crystal; space group; system; functional; remark; result
ordered Hf₀.₅Zr₀.₅O₂; Pc, #7; vacancy on the oxygen sublattice complexed with a vacancy on the hafnium sublattice, polar orthorhombic phase, Hf and Zr in alternate (001) planes, charge -1, spin 1/2, on the O site with 2 Hf and 1 Zr at a mean 2.11 Å, about C1 symmetry, nucleus: Zr with 7 O at 2.10 to 2.25 Å, 2.1 Å from the atom with the most spin; HSE06 hybrid DFT; "this charge is never the stable one; the isotropic part is numerically unsure by about 3 MHz; the isotropic part lacks core polarization"; "principal ⁹¹Zr hyperfine value (smallest in size) 8.79 MHz; principal ⁹¹Zr hyperfine value (middle in size) 10.7 MHz; principal ⁹¹Zr hyperfine value (largest in size) 11.9 MHz"
neutral hydrolysis of the Si–C bond of the SiC or SiCO model cluster Si(OH)₃-CH₂CH₂SiH₃ in water; -; 3 further explicit waters, in pure water, an alternative to the lowest path found, dissociative path; ωB97M-V/SMD//B3LYP-D4; this method missed its lab check; Gibbs energy barrier at 25 °C (largest rise from the reactants or any minimum reached first) 211.4 kJ/mol
gas-phase dissociation Ge(OH)(dmap) → Ge(dmap) + OH; -; dmap: 1-dimethylamino-2-propoxo; PBE0-D3(BJ)//ωB97X-D3(BJ); not checked against measurements; bond dissociation energy at 0 K 4.23 eV
monoclinic HfO₂; -; boron substituting for hafnium, charge 0, spin 1/2, about C1 symmetry, nucleus: O with 3 Hf at 2.08 to 2.19 Å and 1 O at 2.19 Å, 2.19 Å from the atom with the most spin; DD-PBE0 on HSE06 geometries; -; "isotropic ¹⁷O hyperfine coupling a -54.6 MHz; axial ¹⁷O hyperfine coupling b (A∥ = a + 2b) -50.9 MHz; quadrupole coupling eQVzz/h of ¹⁷O -5.57 MHz; net spin on the atom (in its Voronoi cell) 0.313 electrons"
interface between two C11b WSi₂(110) slabs with an interlayer of 2.8 O atoms per nm²; -; stack given from the bottom upwards, close-packed rows aligned; RPBE; "the same calculation in r2SCAN missed its lab check; an idealized interface; a lower structure may exist"; work of separation (at the weakest cut) 2.82 J/m²
Si3N4; -; recoiling Si atom, β-Si3N4 structure, bonded to 4 N, 182-atom cell at 0 K, kicked about 3° off [11-20], 25° from pointing at a bonded neighbour, on a line that passes 0.7 Å from the N atom 1.6 Å ahead; r2SCAN molecular dynamics; "not checked against measurements; from the kinematics of one head-on collision with a free atom"; "minimum Xe ion energy to give the threshold recoil (for any lasting damage) 64.4 eV; minimum electron energy to give the threshold recoil (for any lasting damage) 355 keV"
NiO(100) at zero adsorbate coverage; -; reaction Ni* + 2 Hacac(g) → Ni vacancy holding 2 H + Ni(acac)2(g) at a top Ni atom (originally bonded to 5 O), surface area of 1.38 nm² per cell; HSE06-D3(BJ)//r2SCAN+rVV10; "r2SCAN+rVV10 missed its lab check on which materials etch; another spin state is close in energy"; overall reaction energy per atom removed 0.43 eV
SiC; F-43m, #216; substitutional N on the C site at the Si core of the Lomer edge dislocation, Burgers vector 1/2⟨110⟩, line along ⟨110⟩, glide plane (001), core structure: 5/7 ring, one defect per 12.3 Å of line; HSE06 on r2SCAN geometries; "the same calculation in r2SCAN missed its lab check in Si; the crystal between the cell's cores is strongly sheared"; binding energy to the dislocation (positive if they attract, charge +1) 0.62 eV
Al(CH3)2Cl adsorbed on Al-terminated θ-CuAl2(001) precovered with 2.2 acac per nm²; -; 1.83 nm² cell, acac: acetylacetonate; rev-vdW-DF2; "the surface itself rearranges; the layer has a lower arrangement that the search missed"; "net Bader charge on the adsorbate -0.04 e; work function change on adsorption -0.07 eV; highest harmonic wavenumber of the adsorbate 3012 cm-1"
sublimation 1/4 Cu4(C3H5O2)4(s) → CuC3H5O2(g) (C3H5O2 has SMILES CCC(=O)[O-]); -; disordered molecular crystal modeled as ordered, space group P-1, 2 formula units in the primitive cell; rev-vdW-DF2; "this method missed its lab check on differences between like compounds; the crystal's bond lengths may be wrong, to judge by measurements; this functional's sublimation energies depend on the pseudopotentials"; "static sublimation energy (no vibrations) 270.2 kJ/mol; sublimation enthalpy at 298 K (estimated as the static energy minus 2RT) 265.2 kJ/mol"
amorphous Al₂O₃ with 7.2 OH/nm²; -; "reaction O-H* + MoOF4 → O-MoOF3* + HF at a full inhibitor layer of acetylacetone (enol) (bound by Hacac + OH* → C5H7O2* + H2O; 3.6 per nm²), less one molecule per cell,, lateral cell area 1.11 nm², under 10 Pa of gas"; transition-state theory on r2SCAN+rVV10; "not checked against measurements; from a constrained structure, not a true saddle; one patch of a glass that a learned potential made; the slab has a lower form; the top may be a constrained point on the way into the layer; with estimated vibrations"; "Arrhenius activation energy of the reaction from the adsorbed state (400 °C) 0.77 eV; log10 of the prefactor of the reaction from the adsorbed state in s⁻¹ (400 °C) 13.2; log10 of the rate constant of the reaction from the adsorbed state in s⁻¹ (400 °C) 7.5; log10 of the reverse rate constant in s⁻¹ (400 °C) 5.1; log10 of the reaction probability per collision (400 °C) -1.5"
rock salt Al₀.₆₇Sc₀.₃₃N whose anion sites are 12.5% O and whose cation sites are 4.17% vacant, the vacancies compensating the O; -; σ = 0, single SQS configuration, Al₃₀Sc₁₆N₄₂O₆; r2SCAN+rVV10; -; "mean Bader charge of Al 2.53 e; mean Bader charge of Sc 1.92 e; mean Bader charge of N -2.31 e; mean Bader charge of O -1.57 e"